Relaxed structures from a DFT study of Ar at the coincidence interface of Mo(110) with TiN(001)

They can include metastable forms and reference structures, such as a clean host or a free molecule. Learned potentials proposed many of the starting structures, and made any amorphous part.

A periodic cell (ArMo69N40Ti40), relaxed in r2SCAN with the first 32 atoms held:
150
Lattice="8.1857 0 0 1.819 10.29 0 0 0 22.2019" pbc="T T T"
N 4.09 0.006 18.455
N 6.087 2.063 18.514
N 3.911 8.24 18.514
N 8.182 0.006 18.633
Ti 6.169 0.065 18.627
Ti 4.034 2.012 18.583
Ti 6.021 4.099 18.626
Ti 3.978 6.204 18.626
Ti 5.964 8.291 18.583
Ti 3.829 10.238 18.627
N 2.019 2.012 18.674
Ti 8.172 2.114 18.725
N 4.009 4.093 18.707
N 8.087 4.115 18.713
Ti 1.993 4.153 18.685
N 1.911 6.188 18.713
N 5.989 6.21 18.707
Ti 8.005 6.15 18.685
Ti 1.826 8.189 18.725
N 7.979 8.291 18.674
Mo 4.085 3.926 20.912
Mo 5.914 6.377 20.912
Mo 2.296 1.406 21.02
Mo 7.702 8.897 21.02
Mo 7.676 1.219 21.227
Mo 5.025 1.287 21.184
Mo 6.89 3.856 21.203
Mo 3.109 6.447 21.203
Mo 4.973 9.016 21.184
Mo 2.322 9.084 21.227
Mo 1.296 3.853 21.275
Mo 8.702 6.45 21.275
Mo 4.077 0.025 1.059
Mo 3.157 2.626 1.105
Mo 5.862 2.604 1.087
Mo 2.288 5.171 1.147
Mo 4.988 5.171 1.093
Mo 4.1 7.746 1.1
Mo 6.803 7.72 1.107
Mo 1.353 0.067 1.151
Mo 8.621 2.58 1.167
Mo 7.68 5.184 1.15
Mo 9.52 7.768 1.169
Mo 8.615 10.276 1.155
Mo 2.254 1.335 3.319
Mo 4.957 1.346 3.334
Mo 7.678 1.336 3.349
Mo 4.07 3.917 3.344
Mo 3.161 6.475 3.343
Mo 7.674 9.057 3.344
Mo 1.326 3.909 3.354
Mo 6.782 3.917 3.356
Mo 5.87 6.487 3.35
Mo 8.602 6.483 3.364
Mo 2.238 9.046 3.368
Mo 4.97 9.052 3.352
Mo 1.311 0.108 5.549
Mo 4.03 0.081 5.537
Mo 5.856 2.634 5.545
Mo 2.221 5.206 5.542
Mo 9.511 7.8 5.539
Mo 6.739 0.068 5.559
Mo 3.139 2.648 5.564
Mo 8.601 2.638 5.551
Mo 4.963 5.22 5.58
Mo 7.676 5.235 5.584
Mo 4.048 7.784 5.551
Mo 6.767 7.772 5.601
Mo 1.253 3.897 7.739
Mo 6.817 3.924 7.691
Mo 2.239 9.257 7.677
Mo 4.965 1.391 7.79
Mo 7.645 1.366 7.791
Mo 2.23 1.454 7.801
Mo 4.03 3.947 7.81
Mo 3.147 6.442 7.758
Mo 4.905 9.112 7.77
Mo 7.574 9.117 7.777
Mo 5.776 6.503 7.864
Ar 8.895 6.846 8.513
Mo 6.303 0.168 9.963
Mo 8.379 2.348 10.043
Mo 7.56 5.508 10.023
Mo 6.019 8.292 10.009
Mo 1.967 0.004 10.118
Mo 3.869 1.903 10.132
Mo 5.756 3.824 10.081
Mo 2.349 4.092 10.094
Mo 4.207 6.053 10.135
Mo 2.506 8.234 10.072
Ti 8.056 8.178 12.007
Ti 5.971 10.236 12.145
Ti 1.854 10.276 12.145
Ti 2.02 2.047 12.247
Ti 6.137 2.003 12.186
N 8.177 2.041 12.209
Ti 8.113 4.086 12.162
Ti 1.937 6.131 12.159
Ti 6.065 6.113 12.18
N 8.101 6.138 12.16
N 1.911 8.191 12.156
Ti 3.996 8.191 12.192
N 6.023 8.192 12.212
N 8.017 10.243 12.162
N 3.907 10.268 12.249
N 4.074 1.989 12.266
N 6.057 4.032 12.295
N 1.993 4.094 12.251
Ti 4.038 4.059 12.255
N 4.014 6.135 12.269
Ti 4.07 2.017 14.337
N 6.121 2.023 14.316
Ti 8.166 2.039 14.326
N 8.118 4.096 14.348
N 1.935 6.153 14.323
Ti 3.989 6.152 14.343
Ti 8.069 6.153 14.331
Ti 1.886 8.202 14.28
N 3.934 8.207 14.314
Ti 6.003 8.207 14.319
N 8.037 8.201 14.288
N 1.848 10.265 14.302
Ti 3.891 10.263 14.311
N 5.947 10.256 14.283
Ti 7.998 10.25 14.292
N 2.022 2.038 14.36
Ti 1.974 4.109 14.36
N 4.022 4.089 14.379
Ti 6.072 4.082 14.377
N 6.033 6.146 14.351
Ti 5.926 10.279 16.445
Ti 1.999 2.043 16.508
N 4.058 2.047 16.471
Ti 6.119 2.039 16.465
N 8.154 2.046 16.498
N 1.962 4.109 16.53
Ti 4.005 4.105 16.54
N 6.063 4.108 16.509
Ti 8.112 4.104 16.52
Ti 1.91 6.18 16.499
N 3.964 6.164 16.497
Ti 6.024 6.172 16.536
N 8.063 6.17 16.516
N 1.871 8.227 16.483
Ti 3.908 8.231 16.461
N 5.972 8.224 16.457
Ti 8.028 8.227 16.518
Ti 1.83 10.274 16.489
N 3.873 10.281 16.463
N 7.976 10.277 16.452

A slab (ArMo70N40Ti40), relaxed in r2SCAN with the first 32 atoms held:
151
Lattice="8.1857 0 0 1.819 10.29 0 0 0 33.25" pbc="T T F"
N 4.089 0.005 12.863
N 6.086 2.062 12.922
N 3.911 8.238 12.922
N 8.182 0.005 13.041
Ti 6.168 0.064 13.035
Ti 4.034 2.011 12.991
Ti 6.02 4.098 13.034
Ti 3.977 6.202 13.034
Ti 5.963 8.289 12.991
Ti 3.829 10.236 13.035
N 2.019 2.01 13.082
Ti 8.172 2.113 13.133
N 4.009 4.092 13.115
N 8.086 4.113 13.121
Ti 1.993 4.152 13.093
Ti 8.005 6.148 13.093
N 1.911 6.187 13.121
N 5.988 6.208 13.115
Ti 1.825 8.187 13.133
N 7.979 8.29 13.082
Mo 4.084 3.924 15.32
Mo 5.913 6.376 15.32
Mo 2.296 1.404 15.428
Mo 7.701 8.896 15.428
Mo 7.676 1.217 15.636
Mo 5.024 1.285 15.592
Mo 6.889 3.854 15.612
Mo 3.108 6.446 15.612
Mo 4.973 9.015 15.592
Mo 2.321 9.083 15.636
Mo 1.295 3.851 15.683
Mo 8.702 6.449 15.683
Ar 9.999 10.271 3.308
N 2.043 0.005 6.5
N 6.135 0.005 6.5
N 4.043 2.067 6.505
N 8.138 2.067 6.51
N 1.952 4.123 6.532
N 6.045 4.124 6.524
N 3.952 6.176 6.524
N 8.045 6.177 6.532
N 1.859 8.232 6.51
N 5.954 8.233 6.505
Ti 4.089 0.005 6.669
Ti 8.182 0.005 6.687
Ti 1.998 2.068 6.704
Ti 6.091 2.07 6.686
Ti 3.998 4.125 6.713
Ti 8.091 4.125 6.714
Ti 1.906 6.175 6.714
Ti 5.999 6.175 6.713
Ti 3.907 8.23 6.686
Ti 8 8.232 6.704
Ti 2.037 0.004 8.713
N 4.089 0.005 8.676
Ti 6.142 0.005 8.713
N 8.182 0.005 8.718
N 1.997 2.065 8.736
Ti 4.042 2.066 8.723
N 6.092 2.065 8.701
Ti 8.14 2.063 8.72
Ti 1.952 4.12 8.747
Ti 6.045 4.125 8.739
N 8.092 4.122 8.747
N 1.906 6.178 8.747
Ti 3.953 6.175 8.74
Ti 8.045 6.179 8.747
Ti 1.857 8.237 8.72
N 3.906 8.235 8.701
Ti 5.955 8.234 8.723
N 8 8.235 8.736
N 3.998 4.122 8.752
N 6 6.178 8.752
Ti 4.089 0.005 10.83
Ti 6.102 2.06 10.843
Ti 3.895 8.24 10.843
N 2.038 0.005 10.872
N 6.14 0.005 10.872
Ti 8.182 0.005 10.861
Ti 1.989 2.057 10.879
N 4.042 2.064 10.872
N 8.141 2.062 10.904
N 1.95 4.12 10.932
Ti 3.994 4.117 10.908
N 6.047 4.124 10.903
Ti 8.098 4.114 10.886
Ti 1.9 6.186 10.885
N 3.951 6.176 10.903
Ti 6.003 6.183 10.909
N 8.047 6.18 10.932
N 1.856 8.238 10.904
N 5.956 8.236 10.872
Ti 8.008 8.243 10.879
Mo 4.089 0.005 17.677
Mo 3.176 2.599 17.727
Mo 5.879 2.58 17.711
Mo 4.998 5.15 17.711
Mo 4.118 7.72 17.712
Mo 6.82 7.7 17.727
Mo 1.367 0.044 17.779
Mo 0.459 2.551 17.789
Mo 2.303 5.143 17.767
Mo 7.693 5.157 17.767
Mo 9.537 7.749 17.789
Mo 8.63 10.255 17.779
Mo 2.294 1.281 19.977
Mo 4.994 1.294 19.978
Mo 7.707 1.29 19.986
Mo 1.357 3.856 19.975
Mo 4.101 3.859 19.971
Mo 6.817 3.865 19.973
Mo 3.18 6.435 19.973
Mo 5.895 6.44 19.971
Mo 8.64 6.443 19.975
Mo 2.29 9.01 19.986
Mo 5.003 9.006 19.978
Mo 7.703 9.019 19.977
Mo 1.355 0.01 22.209
Mo 6.823 0 22.209
Mo 0.462 2.577 22.199
Mo 3.175 2.584 22.21
Mo 5.883 2.556 22.211
Mo 4.998 5.15 22.195
Mo 7.719 5.138 22.184
Mo 2.278 5.161 22.184
Mo 4.114 7.744 22.211
Mo 6.822 7.715 22.21
Mo 9.535 7.723 22.199
Mo 4.089 0.005 22.25
Mo 2.282 1.271 24.448
Mo 7.692 1.313 24.428
Mo 1.339 3.866 24.418
Mo 4.105 3.855 24.436
Mo 6.825 3.875 24.383
Mo 3.172 6.424 24.383
Mo 5.891 6.444 24.437
Mo 8.658 6.434 24.418
Mo 2.305 8.986 24.428
Mo 7.715 9.028 24.448
Mo 4.991 1.313 24.472
Mo 5.006 8.987 24.473
Mo 3.043 2.577 26.509
Mo 8.609 2.615 26.515
Mo 1.388 7.685 26.515
Mo 6.954 7.723 26.509
Mo 1.166 0.108 26.578
Mo 2.333 5.089 26.559
Mo 7.665 5.211 26.56
Mo 8.832 10.192 26.578
Mo 5.408 4.016 26.749
Mo 4.588 6.285 26.75

A slab (ArMo70N40Ti40), relaxed in r2SCAN with the first 32 atoms held:
151
Lattice="8.1857 0 0 1.819 10.29 0 0 0 33.25" pbc="T T F"
N 4.089 0.005 12.863
N 6.086 2.062 12.922
N 3.911 8.238 12.922
N 8.182 0.005 13.041
Ti 6.168 0.064 13.035
Ti 4.034 2.011 12.991
Ti 6.02 4.098 13.034
Ti 3.977 6.202 13.034
Ti 5.963 8.289 12.991
Ti 3.829 10.236 13.035
N 2.019 2.01 13.082
Ti 8.172 2.113 13.133
N 4.009 4.092 13.115
N 8.086 4.113 13.121
Ti 1.993 4.152 13.093
Ti 8.005 6.148 13.093
N 1.911 6.187 13.121
N 5.988 6.208 13.115
Ti 1.825 8.187 13.133
N 7.979 8.29 13.082
Mo 4.084 3.924 15.32
Mo 5.913 6.376 15.32
Mo 2.296 1.404 15.428
Mo 7.701 8.896 15.428
Mo 7.676 1.217 15.636
Mo 5.024 1.285 15.592
Mo 6.889 3.854 15.612
Mo 3.108 6.446 15.612
Mo 4.973 9.015 15.592
Mo 2.321 9.083 15.636
Mo 1.295 3.851 15.683
Mo 8.702 6.449 15.683
Ar 3.982 4.131 3.333
N 2.042 0.005 6.499
N 6.136 0.005 6.499
N 4.043 2.066 6.506
N 8.138 2.067 6.509
N 1.951 4.123 6.533
N 6.046 4.124 6.525
N 3.952 6.177 6.525
N 8.045 6.177 6.532
N 1.859 8.233 6.509
N 5.954 8.233 6.505
Ti 4.089 0.005 6.67
Ti 8.182 0.005 6.691
Ti 1.997 2.067 6.704
Ti 6.091 2.069 6.686
Ti 3.998 4.124 6.709
Ti 8.091 4.125 6.714
Ti 1.906 6.175 6.715
Ti 5.999 6.176 6.713
Ti 3.906 8.231 6.685
Ti 8 8.232 6.703
Ti 2.038 0.005 8.714
N 4.089 0.005 8.676
Ti 6.14 0.005 8.714
N 8.182 0.005 8.716
N 1.997 2.065 8.736
Ti 4.042 2.067 8.721
N 6.092 2.065 8.701
Ti 8.14 2.064 8.722
Ti 1.954 4.121 8.745
Ti 6.043 4.125 8.738
N 8.092 4.122 8.746
N 1.906 6.178 8.747
Ti 3.953 6.174 8.738
Ti 8.045 6.179 8.747
Ti 1.857 8.236 8.722
N 3.905 8.235 8.701
Ti 5.955 8.234 8.723
N 8.001 8.235 8.736
N 3.998 4.122 8.753
N 5.999 6.178 8.752
Ti 4.089 0.005 10.83
Ti 6.102 2.06 10.843
Ti 3.895 8.24 10.844
N 2.038 0.005 10.872
N 6.14 0.005 10.872
Ti 8.182 0.005 10.861
Ti 1.989 2.057 10.879
N 4.042 2.064 10.872
N 8.141 2.062 10.905
N 1.95 4.12 10.932
Ti 3.994 4.117 10.908
N 6.047 4.125 10.903
Ti 8.098 4.113 10.886
Ti 1.9 6.186 10.885
N 3.951 6.176 10.903
Ti 6.003 6.183 10.909
N 8.047 6.18 10.932
N 1.856 8.238 10.904
N 5.956 8.236 10.872
Ti 8.008 8.243 10.879
Mo 4.089 0.005 17.677
Mo 3.177 2.599 17.727
Mo 5.879 2.58 17.712
Mo 4.999 5.15 17.711
Mo 4.118 7.72 17.711
Mo 6.821 7.701 17.727
Mo 1.367 0.045 17.778
Mo 0.46 2.551 17.789
Mo 2.304 5.143 17.767
Mo 7.694 5.157 17.767
Mo 9.538 7.749 17.789
Mo 8.631 10.255 17.779
Mo 2.294 1.281 19.977
Mo 4.994 1.294 19.978
Mo 7.707 1.29 19.986
Mo 1.357 3.857 19.975
Mo 4.102 3.86 19.971
Mo 6.817 3.865 19.973
Mo 3.18 6.435 19.973
Mo 5.896 6.441 19.971
Mo 8.64 6.444 19.975
Mo 2.29 9.011 19.986
Mo 5.003 9.006 19.978
Mo 7.703 9.019 19.977
Mo 1.355 0.01 22.209
Mo 6.823 0 22.209
Mo 0.462 2.577 22.199
Mo 3.175 2.585 22.21
Mo 5.884 2.556 22.211
Mo 7.719 5.139 22.184
Mo 2.278 5.162 22.184
Mo 4.999 5.15 22.195
Mo 4.114 7.744 22.211
Mo 6.822 7.716 22.21
Mo 9.536 7.723 22.199
Mo 4.089 0.005 22.25
Mo 2.283 1.272 24.448
Mo 7.693 1.314 24.428
Mo 1.339 3.867 24.418
Mo 4.105 3.856 24.436
Mo 6.825 3.876 24.383
Mo 3.173 6.425 24.383
Mo 5.892 6.444 24.437
Mo 8.658 6.434 24.418
Mo 2.305 8.987 24.428
Mo 7.715 9.028 24.448
Mo 4.992 1.313 24.473
Mo 5.006 8.987 24.472
Mo 3.045 2.578 26.508
Mo 8.61 2.615 26.514
Mo 1.388 7.686 26.515
Mo 6.955 7.724 26.51
Mo 1.166 0.108 26.577
Mo 2.334 5.09 26.559
Mo 7.665 5.212 26.56
Mo 8.832 10.193 26.577
Mo 5.409 4.016 26.749
Mo 4.59 6.286 26.75

A slab (ArMo70N40Ti40), relaxed in r2SCAN with the first 32 atoms held:
151
Lattice="8.1857 0 0 1.819 10.29 0 0 0 33.25" pbc="T T F"
N 4.089 0.005 12.863
N 6.086 2.062 12.922
N 3.911 8.238 12.922
N 8.182 0.005 13.041
Ti 6.168 0.064 13.035
Ti 4.034 2.011 12.991
Ti 6.02 4.098 13.034
Ti 3.977 6.202 13.034
Ti 5.963 8.289 12.991
Ti 3.829 10.236 13.035
N 2.019 2.01 13.082
Ti 8.172 2.113 13.133
N 4.009 4.092 13.115
N 8.086 4.113 13.121
Ti 1.993 4.152 13.093
Ti 8.005 6.148 13.093
N 1.911 6.187 13.121
N 5.988 6.208 13.115
Ti 1.825 8.187 13.133
N 7.979 8.29 13.082
Mo 4.084 3.924 15.32
Mo 5.913 6.376 15.32
Mo 2.296 1.404 15.428
Mo 7.701 8.896 15.428
Mo 7.676 1.217 15.636
Mo 5.024 1.285 15.592
Mo 6.889 3.854 15.612
Mo 3.108 6.446 15.612
Mo 4.973 9.015 15.592
Mo 2.321 9.083 15.636
Mo 1.295 3.851 15.683
Mo 8.702 6.449 15.683
Ar 8.008 8.203 3.322
N 2.042 0.005 6.498
N 6.136 0.005 6.499
N 4.043 2.067 6.505
N 8.138 2.067 6.509
N 1.952 4.123 6.532
N 6.045 4.124 6.524
N 3.952 6.176 6.523
N 8.045 6.176 6.533
N 1.86 8.233 6.51
N 5.953 8.233 6.506
Ti 4.089 0.005 6.67
Ti 8.182 0.005 6.691
Ti 1.997 2.068 6.703
Ti 6.091 2.07 6.685
Ti 3.998 4.124 6.713
Ti 8.091 4.125 6.714
Ti 1.907 6.175 6.715
Ti 5.999 6.175 6.713
Ti 3.906 8.23 6.685
Ti 8 8.232 6.699
Ti 2.038 0.004 8.714
N 4.089 0.005 8.677
Ti 6.14 0.005 8.712
N 8.182 0.005 8.717
N 1.997 2.065 8.736
Ti 4.042 2.066 8.723
N 6.092 2.065 8.701
Ti 8.14 2.064 8.722
Ti 1.952 4.121 8.747
Ti 6.045 4.125 8.74
N 8.092 4.122 8.746
N 1.906 6.178 8.747
Ti 3.953 6.176 8.739
Ti 8.045 6.18 8.745
Ti 1.856 8.236 8.721
N 3.905 8.235 8.7
Ti 5.957 8.234 8.721
N 8.001 8.235 8.737
N 3.998 4.122 8.752
N 5.999 6.178 8.752
Ti 4.089 0.005 10.83
Ti 6.102 2.06 10.844
Ti 3.895 8.24 10.844
N 2.038 0.005 10.872
N 6.14 0.005 10.872
Ti 8.182 0.005 10.861
Ti 1.989 2.057 10.879
N 4.042 2.064 10.872
N 8.141 2.062 10.905
N 1.951 4.12 10.932
Ti 3.994 4.117 10.908
N 6.047 4.124 10.903
Ti 8.098 4.113 10.886
Ti 1.899 6.187 10.885
N 3.951 6.176 10.903
Ti 6.003 6.183 10.909
N 8.047 6.18 10.932
N 1.856 8.238 10.904
N 5.955 8.236 10.872
Ti 8.008 8.243 10.879
Mo 4.089 0.005 17.677
Mo 3.177 2.599 17.727
Mo 5.879 2.58 17.711
Mo 4.999 5.15 17.711
Mo 4.118 7.72 17.711
Mo 6.82 7.7 17.727
Mo 1.367 0.045 17.778
Mo 0.46 2.551 17.789
Mo 2.304 5.143 17.767
Mo 7.694 5.157 17.767
Mo 9.537 7.749 17.789
Mo 8.63 10.255 17.779
Mo 2.294 1.281 19.977
Mo 4.994 1.294 19.978
Mo 7.707 1.29 19.986
Mo 1.357 3.857 19.975
Mo 4.102 3.859 19.971
Mo 6.817 3.865 19.973
Mo 3.18 6.435 19.973
Mo 5.895 6.441 19.971
Mo 8.64 6.443 19.975
Mo 2.29 9.01 19.986
Mo 5.003 9.006 19.978
Mo 7.703 9.019 19.977
Mo 1.355 0.01 22.209
Mo 6.823 0 22.209
Mo 0.462 2.577 22.199
Mo 3.175 2.584 22.21
Mo 5.883 2.556 22.211
Mo 7.719 5.138 22.184
Mo 2.278 5.162 22.184
Mo 4.998 5.15 22.195
Mo 4.114 7.744 22.211
Mo 6.822 7.715 22.21
Mo 9.535 7.723 22.199
Mo 4.089 0.005 22.25
Mo 2.282 1.272 24.448
Mo 7.692 1.314 24.428
Mo 1.339 3.866 24.418
Mo 4.105 3.856 24.436
Mo 6.825 3.876 24.383
Mo 3.172 6.424 24.383
Mo 5.891 6.444 24.437
Mo 8.658 6.434 24.418
Mo 2.305 8.986 24.428
Mo 7.715 9.028 24.448
Mo 4.991 1.313 24.472
Mo 5.006 8.987 24.472
Mo 3.044 2.578 26.509
Mo 8.609 2.615 26.515
Mo 1.388 7.686 26.515
Mo 6.954 7.724 26.509
Mo 1.166 0.108 26.577
Mo 2.333 5.09 26.559
Mo 7.665 5.212 26.56
Mo 8.832 10.192 26.578
Mo 5.409 4.015 26.749
Mo 4.59 6.284 26.75

A slab (ArMo70N40Ti40), relaxed in r2SCAN with the first 32 atoms held:
151
Lattice="8.1857 0 0 1.819 10.29 0 0 0 33.25" pbc="T T F"
N 4.089 0.005 12.863
N 6.086 2.062 12.922
N 3.911 8.238 12.922
N 8.182 0.005 13.041
Ti 6.168 0.064 13.035
Ti 4.034 2.011 12.991
Ti 6.02 4.098 13.034
Ti 3.977 6.202 13.034
Ti 5.963 8.289 12.991
Ti 3.829 10.236 13.035
N 2.019 2.01 13.082
Ti 8.172 2.113 13.133
N 4.009 4.092 13.115
N 8.086 4.113 13.121
Ti 1.993 4.152 13.093
Ti 8.005 6.148 13.093
N 1.911 6.187 13.121
N 5.988 6.208 13.115
Ti 1.825 8.187 13.133
N 7.979 8.29 13.082
Mo 4.084 3.924 15.32
Mo 5.913 6.376 15.32
Mo 2.296 1.404 15.428
Mo 7.701 8.896 15.428
Mo 7.676 1.217 15.636
Mo 5.024 1.285 15.592
Mo 6.889 3.854 15.612
Mo 3.108 6.446 15.612
Mo 4.973 9.015 15.592
Mo 2.321 9.083 15.636
Mo 1.295 3.851 15.683
Mo 8.702 6.449 15.683
N 2.042 0.005 6.498
N 6.136 0.005 6.498
N 4.043 2.067 6.505
N 8.138 2.067 6.509
N 1.952 4.123 6.532
N 6.045 4.124 6.524
N 3.952 6.176 6.524
N 8.045 6.177 6.532
N 1.859 8.233 6.509
N 5.954 8.233 6.505
Ti 4.089 0.005 6.669
Ti 8.182 0.005 6.69
Ti 1.997 2.068 6.703
Ti 6.091 2.07 6.685
Ti 3.998 4.125 6.712
Ti 8.091 4.125 6.714
Ti 1.906 6.175 6.714
Ti 5.999 6.175 6.712
Ti 3.906 8.231 6.685
Ti 8 8.232 6.703
Ti 2.038 0.005 8.713
N 4.089 0.005 8.676
Ti 6.14 0.005 8.713
N 8.182 0.005 8.716
N 1.997 2.065 8.735
Ti 4.042 2.066 8.722
N 6.092 2.065 8.701
Ti 8.14 2.064 8.722
Ti 1.952 4.121 8.746
Ti 6.044 4.125 8.739
N 8.092 4.122 8.747
N 1.906 6.178 8.747
Ti 3.953 6.175 8.739
Ti 8.045 6.179 8.746
Ti 1.857 8.236 8.722
N 3.905 8.235 8.701
Ti 5.955 8.234 8.722
N 8.001 8.235 8.735
N 3.998 4.122 8.752
N 6 6.178 8.751
Ti 4.089 0.005 10.831
Ti 6.102 2.06 10.843
Ti 3.895 8.24 10.843
N 2.038 0.005 10.871
N 6.14 0.005 10.872
Ti 8.182 0.005 10.861
Ti 1.989 2.057 10.88
N 4.042 2.064 10.872
N 8.141 2.062 10.904
N 1.951 4.12 10.932
Ti 3.994 4.117 10.909
N 6.047 4.125 10.903
Ti 8.098 4.114 10.885
Ti 1.899 6.186 10.885
N 3.951 6.176 10.903
Ti 6.003 6.183 10.908
N 8.047 6.18 10.932
N 1.856 8.238 10.904
N 5.956 8.236 10.872
Ti 8.008 8.243 10.879
Mo 4.088 0.006 17.675
Mo 3.176 2.604 17.732
Mo 5.881 2.582 17.711
Mo 4.999 5.151 17.711
Mo 4.116 7.719 17.714
Mo 6.82 7.698 17.725
Mo 1.365 0.047 17.775
Mo 0.459 2.552 17.787
Mo 2.302 5.142 17.77
Mo 7.697 5.157 17.77
Mo 9.537 7.749 17.789
Mo 8.63 10.256 17.779
Mo 2.29 1.289 19.975
Mo 4.995 1.294 19.979
Mo 7.709 1.295 19.987
Mo 1.353 3.866 19.986
Mo 4.102 3.856 19.972
Mo 6.815 3.865 19.975
Mo 3.182 6.432 19.967
Mo 5.9 6.438 19.971
Mo 8.638 6.442 19.975
Mo 2.288 9.006 19.983
Mo 4.999 9.008 19.968
Mo 7.705 9.017 19.97
Mo 1.363 0.012 22.206
Mo 4.099 0.019 22.23
Mo 6.83 0.001 22.2
Mo 3.168 2.586 22.202
Mo 5.891 2.566 22.232
Mo 8.636 2.573 22.21
Mo 4.993 5.146 22.203
Mo 7.708 5.137 22.205
Mo 2.274 5.152 22.193
Mo 4.104 7.737 22.203
Mo 6.821 7.729 22.202
Mo 9.542 7.722 22.192
Mo 2.286 1.283 24.446
Mo 4.999 1.292 24.408
Mo 7.709 1.304 24.44
Mo 1.345 3.87 24.408
Mo 3.183 6.44 24.427
Mo 5.905 6.436 24.434
Mo 8.631 6.436 24.427
Mo 2.286 9.002 24.406
Mo 7.708 9.022 24.444
Mo 4.103 3.848 24.452
Mo 6.808 3.859 24.46
Mo 5.007 9.017 24.458
Mo 4.993 5.196 26.521
Mo 7.737 5.221 26.519
Mo 4.074 7.656 26.517
Mo 6.824 7.688 26.523
Mo 1.251 0.023 26.565
Mo 0.555 2.563 26.571
Mo 2.963 2.719 26.616
Mo 2.29 5.109 26.568
Mo 9.518 7.764 26.57
Mo 8.849 10.157 26.583
Ar 4.415 1.731 28.975

A slab (ArMo69N40Ti40), relaxed in r2SCAN with the first 32 atoms held:
150
Lattice="8.1857 0 0 1.819 10.29 0 0 0 33.25" pbc="T T F"
N 4.089 0.005 12.863
N 6.086 2.062 12.922
N 3.911 8.238 12.922
N 8.182 0.005 13.041
Ti 6.168 0.064 13.035
Ti 4.034 2.011 12.991
Ti 6.02 4.098 13.034
Ti 3.977 6.202 13.034
Ti 5.963 8.289 12.991
Ti 3.829 10.236 13.035
N 2.019 2.01 13.082
Ti 8.172 2.113 13.133
N 4.009 4.092 13.115
N 8.086 4.113 13.121
Ti 1.993 4.152 13.093
Ti 8.005 6.148 13.093
N 1.911 6.187 13.121
N 5.988 6.208 13.115
Ti 1.825 8.187 13.133
N 7.979 8.29 13.082
Mo 4.084 3.924 15.32
Mo 5.913 6.376 15.32
Mo 2.296 1.404 15.428
Mo 7.701 8.896 15.428
Mo 7.676 1.217 15.636
Mo 5.024 1.285 15.592
Mo 6.889 3.854 15.612
Mo 3.108 6.446 15.612
Mo 4.973 9.015 15.592
Mo 2.321 9.083 15.636
Mo 1.295 3.851 15.683
Mo 8.702 6.449 15.683
N 2.042 0.005 6.499
N 6.136 0.005 6.499
N 4.043 2.067 6.505
N 8.138 2.067 6.509
N 1.952 4.123 6.532
N 6.045 4.124 6.524
N 3.952 6.176 6.524
N 8.045 6.177 6.532
N 1.859 8.233 6.509
N 5.954 8.233 6.505
Ti 4.089 0.005 6.669
Ti 8.182 0.005 6.69
Ti 1.997 2.068 6.703
Ti 6.091 2.07 6.686
Ti 3.998 4.125 6.713
Ti 8.091 4.125 6.714
Ti 1.906 6.175 6.714
Ti 5.999 6.175 6.713
Ti 3.906 8.23 6.686
Ti 8 8.232 6.703
Ti 2.038 0.004 8.714
N 4.089 0.005 8.676
Ti 6.14 0.005 8.713
N 8.182 0.005 8.716
N 1.997 2.065 8.735
Ti 4.042 2.066 8.722
N 6.092 2.065 8.701
Ti 8.14 2.064 8.722
Ti 1.952 4.121 8.746
Ti 6.044 4.125 8.739
N 8.092 4.122 8.747
N 1.906 6.178 8.747
Ti 3.953 6.175 8.739
Ti 8.045 6.179 8.746
Ti 1.857 8.236 8.722
N 3.905 8.235 8.701
Ti 5.956 8.234 8.722
N 8.001 8.235 8.735
N 3.998 4.122 8.752
N 6 6.178 8.752
Ti 4.089 0.005 10.83
Ti 6.102 2.06 10.843
Ti 3.895 8.24 10.843
N 2.038 0.005 10.872
N 6.14 0.005 10.872
Ti 8.182 0.005 10.861
Ti 1.989 2.057 10.878
N 4.042 2.064 10.872
N 8.141 2.062 10.905
N 1.95 4.12 10.932
Ti 3.994 4.117 10.909
N 6.047 4.125 10.903
Ti 8.098 4.113 10.885
Ti 1.9 6.187 10.885
N 3.951 6.176 10.903
Ti 6.003 6.183 10.908
N 8.047 6.18 10.932
N 1.856 8.238 10.905
N 5.956 8.236 10.872
Ti 8.008 8.243 10.879
Mo 4.091 0.004 17.676
Mo 3.177 2.601 17.728
Mo 5.878 2.581 17.71
Mo 4.999 5.152 17.712
Mo 4.118 7.722 17.714
Mo 6.82 7.702 17.73
Mo 1.368 0.043 17.776
Mo 0.459 2.552 17.792
Mo 2.306 5.145 17.767
Mo 7.693 5.158 17.766
Mo 9.536 7.75 17.791
Mo 8.632 10.256 17.777
Mo 2.297 1.279 19.976
Mo 5 1.293 19.98
Mo 7.706 1.292 19.975
Mo 1.354 3.858 19.978
Mo 4.101 3.859 19.971
Mo 6.813 3.869 19.972
Mo 3.18 6.434 19.977
Mo 5.897 6.442 19.975
Mo 8.641 6.443 19.97
Mo 2.287 9.012 19.988
Mo 5.003 9.006 19.977
Mo 7.703 9.014 19.985
Mo 1.349 0.021 22.203
Mo 0.464 2.576 22.184
Mo 3.179 2.581 22.205
Mo 5.883 2.555 22.206
Mo 7.719 5.146 22.186
Mo 2.277 5.16 22.183
Mo 5 5.152 22.192
Mo 4.122 7.745 22.212
Mo 6.829 7.712 22.215
Mo 9.539 7.72 22.206
Mo 8.631 10.288 22.215
Mo 4.083 0.002 22.256
Mo 7.679 1.308 24.426
Mo 4.111 3.843 24.433
Mo 1.347 3.864 24.399
Mo 6.829 3.864 24.367
Mo 3.165 6.425 24.375
Mo 8.632 6.462 24.445
Mo 2.31 8.992 24.416
Mo 5.026 8.98 24.43
Mo 2.265 1.272 24.466
Mo 4.972 1.306 24.486
Mo 5.856 6.453 24.482
Mo 7.714 9.003 24.453
Mo 1.48 7.717 26.423
Mo 2.985 2.631 26.542
Mo 8.62 2.663 26.527
Mo 7.653 5.154 26.463
Mo 8.77 10.227 26.496
Mo 1.115 0.136 26.558
Mo 2.404 5.145 26.554
Mo 5.413 4.038 26.736
Mo 4.638 6.296 26.729
Ar 5.351 7.797 29.066
